Simulation summary

- Co₂PdNi₂ in R3̄m, No. 166: LDA magnetic moment 1.0 μB/atom